When Gd4CoI5 (P-1) is calculated with r2SCAN+rVV10, the principal EFG component V_zz at the Co site is -13.0 ×10²¹ V/m², the (V_xx − V_yy)/V_zz at the Co site is 0.52, the magnitude of C_Q(Co) is 132 MHz and the highest Co NQR frequency is 27.4 MHz.
When DyAlO3 (Pnma) is calculated with DFT (r2SCAN), the 5d-projected electron count per Dy site in the occupied bands is 1.2, the occupied Dy 5d band center relative to the valence band maximum is -2.63 eV, the 3p-projected electron count per Al site in the occupied bands is 0.7, the occupied Al 3p band center relative to the valence band maximum is -3.71 eV, the 2p-projected electron count per O site in the occupied bands is 5.1 and the occupied O 2p band center relative to the valence band maximum is -2.07 eV.
When Zr2Ni4Al3 (Cmce) is calculated with DFT (r2SCAN), the hyperbolic bandwidth is 0.00 eV and the mean ε2 over 800–2500 nm (interband only, no Drude term) is 44.
When C₅H₁₂ClN (P2₁/c) is calculated with r2SCAN + SOC, the spin splitting of the valence band is 0.00 meV, the α (VB spin splitting) is 0.00 eV Å, the conduction-electron spin splitting is 0.00 meV and the SOC-induced spin-splitting parameter α (conduction band) is 0.00 eV Å.